[PBE] nickel hafnium titanium oxide (Ni2HfTiO6) (R3): VRH shear modulus G = 69.42 GPa, polycrystalline Young's modulus (Hill) = 182.6 GPa, largest single-site spin moment (m_max) = 1.548 μB, ΔE_mix vs. R-3 NiTiO3 and R-3 NiHfO3 = 1.026 meV atom⁻¹, ν (Hill average) = 0.315, longitudinal wave speed c_L in a polycrystal = 6.183 km/s
[PET-OMAD-S (machine-learned potential)] CuYAsP (P4/nmm): VRH shear modulus G = 58.69 GPa, polycrystalline Young's modulus (Hill) = 148.1 GPa, second-order elastic constant C11 = 198.0 GPa, second-order elastic constant C12 = 68.07 GPa, second-order elastic constant C13 = 58.75 GPa, second-order elastic constant C33 = 169.6 GPa
[MACE-MPA-0+D3(BJ) (machine-learned potential)] yttrium scandium indium nitride (Y5Sc3In4N12) (I-4m2): VRH shear modulus G = 118.4 GPa, polycrystalline Young's modulus (Hill) = 290.2 GPa, highest Γ-point phonon frequency of the simulation cell = 549.9 cm⁻¹, ΔE_mix vs. P4/mmm Sc2InN3 and P4/mmm Y2InN3 = 25.75 meV atom⁻¹, ν (Hill average) = 0.226, longitudinal wave speed c_L in a polycrystal = 7.256 km/s
[MACE-MPA-0 (machine-learned potential)] Na6BiSbO8 (P2): VRH shear modulus G = 39.50 GPa, polycrystalline Young's modulus (Hill) = 97.41 GPa, highest Γ-point phonon frequency of the simulation cell = 592.8 cm⁻¹, ν (Hill average) = 0.233, longitudinal wave speed c_L in a polycrystal = 4.918 km/s, aggregate shear-wave velocity V_S = 2.901 km/s
[PET-OMat-S+D3(BJ) (machine-learned potential)] In3AlP2AsSb (Pm): VRH shear modulus G = 25.80 GPa, polycrystalline Young's modulus (Hill) = 67.22 GPa, highest Γ-point phonon frequency of the simulation cell = 374.0 cm⁻¹, ΔE_mix vs. Pm In4P2AsSb and Pm Al4P2AsSb = 17.44 meV atom⁻¹, ν (Hill average) = 0.303, Vickers hardness predicted by an empirical model = 3.896 GPa
[PBE] Li7Au2N3 (R-3m): VRH shear modulus G = 38.57 GPa, polycrystalline Young's modulus (Hill) = 96.96 GPa, second-order elastic constant C11 = 106.6 GPa, second-order elastic constant C12 = 29.77 GPa, second-order elastic constant C13 = 25.04 GPa, second-order elastic constant C33 = 269.4 GPa
[PBE] scandium gallium nitride (Sc5GaN6) (C2/m): VRH shear modulus G = 136.0 GPa, polycrystalline Young's modulus (Hill) = 331.8 GPa
[MACE-MPA-0 (machine-learned potential)] FeW3 (Fm-3m): VRH shear modulus G = 99.27 GPa, polycrystalline Young's modulus (Hill) = 265.8 GPa, highest Γ-point phonon frequency of the simulation cell = 215.7 cm⁻¹, alloy formation energy referenced to the Im-3m phases of tungsten and iron = 162.2 meV atom⁻¹, ν (Hill average) = 0.339, longitudinal wave speed c_L in a polycrystal = 4.925 km/s
[MACE-MPA-0 (machine-learned potential)] Ti3CrN4 (Pm-3m): VRH shear modulus G = 124.8 GPa, polycrystalline Young's modulus (Hill) = 316.2 GPa, second-order elastic constant C11 = 448.9 GPa, second-order elastic constant C12 = 114.9 GPa, second-order elastic constant C44 = 102.5 GPa, ν (Hill average) = 0.267
[MACE-MPA-0 (machine-learned potential)] Ti2SnGeO8 (P-1): VRH shear modulus G = 103.2 GPa, polycrystalline Young's modulus (Hill) = 262.8 GPa, highest Γ-point phonon frequency of the simulation cell = 757.8 cm⁻¹, ν (Hill average) = 0.273, longitudinal wave speed c_L in a polycrystal = 7.922 km/s, aggregate shear-wave velocity V_S = 4.425 km/s
[MACE-MPA-0 (machine-learned potential)] sodium lithium tantalum oxide (NaLiTa2O6) (R3): VRH shear modulus G = 36.41 GPa, polycrystalline Young's modulus (Hill) = 93.29 GPa, highest Γ-point phonon frequency of the simulation cell = 791.9 cm⁻¹, ΔE_mix vs. R-3 LiTaO3 and R-3 NaTaO3 = 9.314 meV atom⁻¹, ν (Hill average) = 0.281, longitudinal wave speed c_L in a polycrystal = 4.300 km/s
[SevenNet-0 (machine-learned potential)] TiTa2Co9 intermetallic (P3m1): VRH shear modulus G = 40.91 GPa, polycrystalline Young's modulus (Hill) = 114.8 GPa, second-order elastic constant C11 = 277.3 GPa, second-order elastic constant C12 = 166.8 GPa, second-order elastic constant C13 = 151.0 GPa, second-order elastic constant C33 = 272.8 GPa
[PET-OMAD-S (machine-learned potential)] InAl6 intermetallic (C2/m): VRH shear modulus G = 17.99 GPa, polycrystalline Young's modulus (Hill) = 49.62 GPa
[GFN1-xTB (tight binding)] GaAlP2 (P-4m2): VRH shear modulus G = 37.46 GPa, polycrystalline Young's modulus (Hill) = 95.21 GPa, second-order elastic constant C11 = 126.4 GPa, second-order elastic constant C12 = 29.98 GPa, second-order elastic constant C13 = 51.74 GPa, second-order elastic constant C33 = 103.3 GPa
[PBEsol] In2PAs (I-42d): VRH shear modulus G = 29.81 GPa, polycrystalline Young's modulus (Hill) = 77.14 GPa, second-order elastic constant C11 = 88.13 GPa, second-order elastic constant C12 = 49.26 GPa, second-order elastic constant C13 = 49.42 GPa, second-order elastic constant C33 = 88.05 GPa
[PET-OMat-S (machine-learned potential)] PbSnSi4C5Ge (Cm): VRH shear modulus G = 96.09 GPa, polycrystalline Young's modulus (Hill) = 233.7 GPa, highest Γ-point phonon frequency of the simulation cell = 812.8 cm⁻¹, ΔE_mix vs. Cm Sn2Si4C5Ge and Cm Pb2Si4C5Ge = 6.529 meV atom⁻¹, ν (Hill average) = 0.216, longitudinal wave speed c_L in a polycrystal = 6.870 km/s
[MACE-MPA-0 (machine-learned potential)] bct Si (I4/mmm): VRH shear modulus G = 32.84 GPa, polycrystalline Young's modulus (Hill) = 86.49 GPa, second-order elastic constant C11 = 112.4 GPa, second-order elastic constant C12 = 56.38 GPa, second-order elastic constant C13 = 52.82 GPa, second-order elastic constant C33 = 169.1 GPa; vs experiment: Si (Fd-3m): shear modulus 64.1 GPa, Young's modulus 170 GPa
[MACE-MPA-0 (machine-learned potential)] Al3As2PO12 (C2): VRH shear modulus G = 27.99 GPa, polycrystalline Young's modulus (Hill) = 62.35 GPa, highest Γ-point phonon frequency of the simulation cell = 1147 cm⁻¹, ΔE_mix vs. P3121 AlAsO4 and P3121 AlPO4 = -0.028 meV atom⁻¹, ν (Hill average) = 0.114, longitudinal wave speed c_L in a polycrystal = 4.721 km/s
[r2SCAN] chalcopyrite ZnSiAs2: VRH shear modulus G = 48.60 GPa, polycrystalline Young's modulus (Hill) = 120.4 GPa, second-order elastic constant C11 = 122.4 GPa, second-order elastic constant C12 = 52.03 GPa, second-order elastic constant C13 = 55.76 GPa, second-order elastic constant C33 = 119.2 GPa
[PET-OMAD-S (machine-learned potential)] In3AlCdMgS8 (R3m): VRH shear modulus G = 24.90 GPa, polycrystalline Young's modulus (Hill) = 66.99 GPa, highest Γ-point phonon frequency of the simulation cell = 366.1 cm⁻¹, ΔE_mix vs. F-43m MgCdIn4S8 and F-43m MgCdAl4S8 = 10.72 meV atom⁻¹, ν (Hill average) = 0.345, longitudinal wave speed c_L in a polycrystal = 5.008 km/s
[PET-MAD-S 1.6 (machine-learned potential)] HfNbAl6 intermetallic (C2/m): VRH shear modulus G = 98.04 GPa, polycrystalline Young's modulus (Hill) = 229.4 GPa
[MACE-MPA-0+D3(BJ) (machine-learned potential)] Cd2Zn2PbGeO8 (Pmm2): VRH shear modulus G = 40.28 GPa, polycrystalline Young's modulus (Hill) = 109.7 GPa, highest Γ-point phonon frequency of the simulation cell = 654.0 cm⁻¹, ν (Hill average) = 0.361, longitudinal wave speed c_L in a polycrystal = 5.135 km/s, aggregate shear-wave velocity V_S = 2.393 km/s
[PET-OMat-S (machine-learned potential)] Ni3Sn2Bi2 (C2/m): VRH shear modulus G = 30.99 GPa, polycrystalline Young's modulus (Hill) = 83.04 GPa
[PBEsol] In4Sb3As (P-43m) (remark: doubtful: the k-mesh, or the interpolation on it, may be too coarse): VRH shear modulus G = 13.29 GPa, polycrystalline Young's modulus (Hill) = 36.32 GPa, ν (Hill average) = 0.366, Vickers hardness predicted by an empirical model = 2.007 GPa, longitudinal wave speed c_L in a polycrystal = 3.338 km/s, aggregate shear-wave velocity V_S = 1.534 km/s
[SevenNet-0 (machine-learned potential)] MgSiO3 (C2/m): VRH shear modulus G = 73.16 GPa, polycrystalline Young's modulus (Hill) = 178.7 GPa, ν (Hill average) = 0.221, longitudinal wave speed c_L in a polycrystal = 7.971 km/s, aggregate shear-wave velocity V_S = 4.770 km/s, Debye temperature (elastic) = 720.6 K; vs experiment: MgSiO3 (bridgmanite, Pnma): transverse speed of sound 6.69 km/s; MgSiO3 (orthorhombic): Poisson's ratio 0.216 (single crystal, 298 K, Hill average from single-crystal elastic constants, Brillouin scattering); MgSiO3 (perovskite): shear modulus 177 GPa (single crystal, aggregate average, Brillouin spectroscopy); MgSiO3 (perovskite, Pnma): longitudinal speed of sound 10.94 km/s (298 K); MgSiO3 (phase not stated): Young's modulus 90 GPa (ceramic), Debye temperature 710 K
[WC] SiGe3 (P-4m2): VRH shear modulus G = 49.35 GPa, polycrystalline Young's modulus (Hill) = 120.9 GPa, alloy formation energy referenced to the Fd-3m phases of silicon and germanium = 12.56 meV atom⁻¹, ν (Hill average) = 0.225, longitudinal wave speed c_L in a polycrystal = 5.543 km/s, aggregate shear-wave velocity V_S = 3.303 km/s
[PET-OMat-S (machine-learned potential)] Pt3Ni4 intermetallic (C2/m): VRH shear modulus G = 77.96 GPa, polycrystalline Young's modulus (Hill) = 208.5 GPa, ν (Hill average) = 0.337, longitudinal wave speed c_L in a polycrystal = 4.620 km/s, aggregate shear-wave velocity V_S = 2.290 km/s, Debye temperature (elastic) = 324.7 K
[PET-MAD-S 1.6 (machine-learned potential)] Hf2Ta2WC5 (Imm2): VRH shear modulus G = 120.0 GPa, polycrystalline Young's modulus (Hill) = 311.7 GPa, highest Γ-point phonon frequency of the simulation cell = 630.5 cm⁻¹, ΔE_mix vs. Immm Ta4WC5 and Immm Hf4WC5 = -1.732 meV atom⁻¹
[PET-OMat-S+D3(BJ) (machine-learned potential)] In4Sb2AsP (P-42m): VRH shear modulus G = 22.19 GPa, polycrystalline Young's modulus (Hill) = 57.90 GPa, highest Γ-point phonon frequency of the simulation cell = 277.8 cm⁻¹, ΔE_mix vs. P-43m In4As3P and P-43m In4Sb3P = 10.47 meV atom⁻¹, ν (Hill average) = 0.305, Vickers hardness predicted by an empirical model = 3.351 GPa
[Stillinger-Weber (force field)] Hg5S2Se2Te (Imm2): VRH shear modulus G = 18.34 GPa, polycrystalline Young's modulus (Hill) = 49.43 GPa, ν (Hill average) = 0.348, longitudinal wave speed c_L in a polycrystal = 3.121 km/s, aggregate shear-wave velocity V_S = 1.508 km/s, Debye temperature (elastic) = 166.5 K
[PBEsol] indium aluminum gallium oxide (InAl2GaO6) (R3): VRH shear modulus G = 101.4 GPa, polycrystalline Young's modulus (Hill) = 262.1 GPa, second-order elastic constant C11 = 382.8 GPa, second-order elastic constant C12 = 168.5 GPa, second-order elastic constant C13 = 117.8 GPa, second-order elastic constant C33 = 334.4 GPa
[MEAM (force field)] L10 NiPd: VRH shear modulus G = 66.09 GPa, polycrystalline Young's modulus (Hill) = 177.5 GPa, second-order elastic constant C11 = 294.3 GPa, second-order elastic constant C12 = 116.2 GPa, second-order elastic constant C13 = 158.6 GPa, second-order elastic constant C33 = 236.6 GPa